When LiAuGa$_2$Te$_4$ in I$\bar{4}$, #82 is calculated with hybrid DFT (HSE06), the calculated E$_g$ is 1.5 eV.